First-principles data

crystal; space group; theory; remark; ΔH_mix relative to RbMgAs (P4/nmm) and RbMgBi (P4/nmm) [meV/atom]
Rb4Mg4Bi3As; I4mm, no. 107; optB88-vdW; doubtful: it includes the strain energy of another functional's geometry; 13.63